V3Te4Se2 in No. 8 by DFT-LDA (remark: doubtful: it includes the strain energy of another functional's geometry) -> formation energy per atom -0.44 eV atom⁻¹
CuInS2 (11-20) in No. 160, 7.8 Å film by hybrid DFT (HSE06) -> theoretical Eg 1.32 eV [measured: bulk CuInS2 (phase not stated): band gap = 1.45 eV (photocathode material)]
ZnTe in No. 166, two-dimensional structure, 1 layer by r2SCAN+D3(BJ) -> E_vac − E_VBM 5.27 eV [measured: ZnTe (F-43m): ionisation energy = 5.79 eV]
ordered Sn0.4Ge0.6 in No. 15, Pb substituting for Sn (Pb(Sn)) (next to 4 Ge), 1 in 12 by DFT (r2SCAN) -> a 6.043 Å, b 30.46 Å, lattice parameter c 4.268 Å, avg. dopant–NN distance (4 neighbors) 2.700 Å, ΔV/V (per-atom volumes) 0.666 %